crystal; symmetry; system; theory; remark; substitution energy [eV]
YSc2N3; P-3m1; O substituting for N (next to 3 Sc and 3 Y), 1 in 12; SevenNet-0 (machine-learned potential); -; -2.98
TiMoN2; P-6m2; Bi substituting for Ti, 1 in 9; PET-OMAD-S (machine-learned potential); -; 7.55
YAg₂; I4/mmm, No. 139; substitutional Ta impurity at the Y site (TaY), on 1 of 9 sublattice sites; PET-OMat-S (machine-learned potential); -; 2.73
chalcopyrite AISe; -; substitutional Pb impurity at the In site (PbIn), on 1 of 8 sublattice sites; DFT-LDA; doubtful: it includes the strain energy of another functional's geometry; 1.10
FeIn2S4; I41/amd; Ag substituting for Fe, 1 in 4; PET-OMat-S (machine-learned potential); -; -0.01
Ta₃CN₂; R32, No. 155; substitutional Ti impurity at the Ta site (TiTa), on 1 of 12 sublattice sites; DFT-LDA; doubtful: it includes the strain energy of another functional's geometry; -0.11
Nb4As3P; C2; W substituting for Nb (site 1 of 3), 1 in 16; optB88-vdW; doubtful: it includes the strain energy of another functional's geometry; 1.50
Y2CdS4; I41/amd; Bi substituting for Cd, 1 in 4; r2SCAN+SOC; doubtful: it includes the strain energy of another functional's geometry; 2.23
wurtzite indium mononitride; P6₃mc, No. 186; substitutional Hg impurity at the In site (HgIn), on 1 of 18 sublattice sites; DFT (PBEsol); -; 3.31
MgZnO2; P4/mmm; La substituting for Mg, 1 in 8; optB86b-vdW; doubtful: it includes the strain energy of another functional's geometry; 1.37
KI; Pm-3m; Te substituting for I, 1 in 16; revPBE+D3(BJ); -; 3.11
Si₄C₃Ge; I-42m, No. 121; substitutional B impurity at the C site (BC) (site 1 of 2), on 1 of 12 sublattice sites; DFT (PBE); doubtful; 0.44
Na₃AgIn₂; Fd-3m, No. 227; substitutional Au impurity at the Ag site (AuAg), on 1 of 4 sublattice sites; DFT (PBEsol); -; -0.55
CuPt-ordered In₀.₅Ga₀.₅As; -; substitutional Cd impurity at the Ga site (CdGa), on 1 of 7 sublattice sites; r2SCAN+D3(BJ); -; 0.93
Li4Mg3Cd; R-3m; Zn substituting for Mg (8-fold site), 1 in 12; DFT (r2SCAN); -; -0.08
Mo₂SSe₂Te; P3m1, No. 156; substitutional Bi impurity at the Te site (BiTe), +1.6% (0001) epitaxial strain, dopant fraction 1/4; PBE+D3(BJ); -; 1.30
Pb₅S₃SeTe; R3m, No. 160; substitutional Al impurity at the Pb site (AlPb) (site 1 of 5), on 1 of 20 sublattice sites; DFT (PBEsol); -; -0.03
ScInAl2O6; P-3m1; Cl substituting for O (site 2 of 3), 1 in 24; MACE-MPA-0 (machine-learned potential); -; 4.21
TlIn3N4; P3m1; Al substituting for In (site 2 of 3), 1 in 12; DFT (PBEsol); -; -2.37
ordered Sn₀.₁₂₅Si₀.₈₇₅; P-43m, No. 215; substitutional Ga impurity at the Si site (GaSi) (next to 4 Si), on 1 of 28 sublattice sites; DFT-LDA; doubtful: it includes the strain energy of another functional's geometry; 0.34
ordered Ge₁.₅Si₁.₅N₄; P-6, No. 174; substitutional O impurity at the N site (ON) (next to 2 Ge and 1 Si), on 1 of 16 sublattice sites; DFT (r2SCAN); doubtful: it includes the strain energy of another functional's geometry; 0.21
ordered Ge₀.₅Si₂.₅N₄; I-4, No. 82; substitutional Sb impurity at the Si site (SbSi) (site 2 of 2), on 1 of 10 sublattice sites; DFT (PBE); -; 5.97
B1 rubidium iodide; -; substitutional Te impurity at the I site (TeI), on 1 of 16 sublattice sites; PBE+D3(BJ); doubtful: it includes the strain energy of another functional's geometry; 3.04
TiHfCN; P4mm, No. 99; substitutional O impurity at the N site (ON) (next to 1 Hf and 5 Ti), on 1 of 8 sublattice sites; DFT (PBEsol); -; -1.73